{"compound": "alpha-Al2O3", "space_group": "R-3c", "system": "vacancy of Al next to interstitial H, charge 0, spin 1, about C1 symmetry, nucleus: H with 1 O at 0.98 Å, part of the defect, 3.22 Å from the atom with the most spin", "method": "PBEsol on HSE06 geometries", "remark": "the ground state is unsure", "isotropic ¹H HFCC a_iso [MHz]": -0.13, "T(¹H) (A∥ = A_iso + 2T) [MHz]": 1.64, "N↑ − N↓ in the atom's Voronoi cell [electrons]": 0.003}
{"compound": "4H-SiC", "space_group": "P63mc", "system": "Cl on C's site next to interstitial H, 4H polytype, charge +1, spin 1/2, on the quasi-cubic site of C, about C1 symmetry, nucleus: H with 1 Si at 1.47 Å, part of the defect, 5.31 Å from the atom with the most spin", "method": "hybrid DFT (HSE06)", "isotropic ¹H HFCC a_iso [MHz]": 5.21, "T(¹H) (A∥ = A_iso + 2T) [MHz]": 0.28, "N↑ − N↓ in the atom's Voronoi cell [electrons]": 0.002, "PAW-sphere s spin population of the atom [electrons]": 0.001}
{"compound": "alpha-quartz SiO2", "space_group": "P3_221", "system": "H–Mg complex (H_i–Mg_Si), charge 0, spin 1/2, about C1 symmetry, nucleus: H with 1 O at 0.97 Å, part of the defect, 2.61 Å from the atom with the most spin", "method": "DD-PBE0 on HSE06 geometries", "isotropic ¹H HFCC a_iso [MHz]": 0.08, "T(¹H) (A∥ = A_iso + 2T) [MHz]": 2.30, "N↑ − N↓ in the atom's Voronoi cell [electrons]": -0.002}